DFT results

With DFT-r2SCAN, we obtain for Sn2GeF6 (P-1, triclinic) a net moment of 0.00 μB/atom.